Calculated properties

Ti2Pd2In, (100)-oriented slab, about 11 Å thick (on the ordered crystal's own axes), with Ag for the outermost Pd / r²SCAN (remark: doubtful: the cells may be in different spin or electronic states, so their differences needn't come from the stated change) / net magnetic moment μ: 0.3 μB/atom
ordered Mg2.5Zn0.5Ag2 in #123 / PET-OMat-S (machine-learned potential) / Hill shear modulus: 26.87 GPa / VRH Young's modulus: 70.10 GPa / C11: 75.17 GPa / C12: 51.84 GPa / C13: 51.97 GPa / C33: 75.68 GPa
TaW2S3Se3 in #8, 2D slab, 1 layer / rVV10 / formation energy: -0.7 eV per atom
Ba3W2O9 in #167, point defect Gd_Ba, 1 in 6 / r²SCAN / ΔE_sub: 1.5 eV
TaNb2Ru5 in Pbam, W substituting for Ta, 1 in 4 / rev-vdW-DF2 (remark: doubtful: it includes the strain energy of another functional's geometry) / ΔE_sub: 1.0 eV
Cd2ZnS2Se in Cm, neutral Cd vacancy (site 3 of 4), 24-atom cell / PBEsol / computed maximum gap around the Fermi energy: 1.005 eV / computed electronic gap between occupied and empty levels: 0.000 eV
TiRhCuAl in #216, neutral point defect V_Ti, 32-atom cell / r²SCAN / density of states within about 0.4 eV of the Fermi energy: 0.665 states/eV per atom
Nb3W4Mo(110) surface in #99, 9.0 Å film / r²SCAN / work function φ: 4.6 eV
GaAl5As3Sb3 in #6 / r²SCAN / computed maximum gap around the Fermi energy: 1.129 eV / computed electronic gap between occupied and empty levels: 1.129 eV
Hf2Zr4GaSb2 in #38 / PBEsol / longitudinal wave speed cL in a polycrystal: 4.843 km s⁻¹ / speed of sound (shear waves, polycrystal): 2.688 km s⁻¹ / θD from the mean sound velocity: 322.8 K
La3Al3Si(010) surface in #44, 11.0 Å film / r²SCAN+SOC / work function φ: 3.4 eV
Ca4PtBiO in #107 / HISS / density of states within about 0.4 eV of the Fermi energy: 0.262 states/eV per atom
BaYAgTe3 in #63, point defect Sb_Te (3-fold site), 1 in 18 / r²SCAN / lattice parameter a: 4.513 Å / cell length b: 15.14 Å / length of lattice vector c: 11.50 Å / average distance from the dopant site to its 3 nearest neighbors: 2.977 Å / ΔV_atom/V_atom: -0.303 %
Rh3Ni in Pmmm / r²SCAN / density of states within about 0.2 eV of the Fermi energy: 1.500 states/eV per atom / average Fermi velocity: 2.912 10⁵ m/s / Hill shear modulus: 133.3 GPa / VRH Young's modulus: 343.0 GPa / Voigt-Reuss-Hill Poisson ratio ν_VRH: 0.286 / longitudinal wave speed cL in a polycrystal: 6.160 km s⁻¹
Sr2Ni3, (100)-oriented slab, about 8 Å thick, with Eu for the outermost Sr / HSE06 (remark: doubtful: the cells may be in different spin or electronic states, so their differences needn't come from the stated change) / density of states within about 0.2 eV of the Fermi energy: 0.304 states/eV per atom
Heusler MnFe2Si / LDA / density of states within about 0.4 eV of the Fermi energy: 0.901 states/eV per atom / spin polarization around the Fermi energy: 77.82 % / highest spin moment of any atom: 2.333 Bohr magnetons
Ta9MoNb2C6 in P3m1, middle pair / CHGNet 0.3.0 (machine-learned potential) / energy change ΔE on forming the pair from isolated defects: -0.019 eV
TlMnVBr6 in #149, neutral interstitial vanadium, 27-atom cell / r²SCAN / largest displacement of a host atom: 1.483 Å
Heusler NbCo2Al in Fm-3m, Na substituting for Nb, 1 in 8 / PBEsol+DMFT / largest long-lived d-shell local moment in the paramagnetic state: 0.567 Bohr magnetons / largest instantaneous d-electron local moment: 1.707 Bohr magnetons
Zr2Zn3(100) surface in #43, 4.6 Å film / PET-OMat-S (machine-learned potential) / specific surface energy: 1.4 J/m2
NbCoCu in #38 / HSE06 / density of states within about 0.4 eV of the Fermi energy: 0.551 states/eV per atom / spin polarization around the Fermi energy: -11.05 % / highest spin moment of any atom: 2.135 Bohr magnetons
Cs2PdTe2 in Immm, (010) surface, 8.2 Å film / HSEsol+SOC / CBM depth below vacuum: 2.5 eV
ordered CuIn0.5Al0.5O2 in #44, point defect Ga_In, 1 in 4 / r²SCAN+rVV10 / computed maximum gap around the Fermi energy: 1.439 eV / computed electronic gap between occupied and empty levels: 1.439 eV
InAlS3 in #36, 2D slab, 2 layers / rVV10 / computed energy band gap: 1.8 eV
NbWCrN3 in Cm, neutral Cr vacancy, 24-atom cell / HSE12s / total spin moment ms of the cell: 2.093 Bohr magnetons / highest spin moment of any atom: 3.065 Bohr magnetons
TiIrGe in Pnma, (010) surface, 7.9 Å film / MS-B86bl / VBM depth below vacuum: 4.4 eV
ordered Mg0.375Cd0.375Zn0.25Se in #81 / HSE12 / computed maximum gap around the Fermi energy: 2.737 eV / computed electronic gap between occupied and empty levels: 2.737 eV
Ni3Si in I4/mmm, neutral Si vacancy, 32-atom cell / r²SCAN+rVV10 (remark: doubtful: the average over energy may be far from the value at the Fermi level itself, and can even change the other way) / density of states within about 0.4 eV of the Fermi energy: 0.951 states/eV per atom
ScCr2AlO6 in #146, neutral point defect V_Sc, 40-atom cell / r²SCAN / average outward relaxation of the first-neighbor shell around the defect: 0.100 Å / largest displacement of a host atom: 0.177 Å
LaY2In6 in #191, neutral point defect V_Y, 27-atom cell, from the pure elements / HSE06 (remark: doubtful: it includes the strain energy of another functional's geometry) / E_form: 2.5 eV
ZnGeSn2O6 in #146, point defect In_Ge, 1 in 4 / PBEsol / ΔE_sub: -1.1 eV
Ge3AsP2 in C2/m, sheet, 2 layers / rVV10 / VBM depth below vacuum: 5.2 eV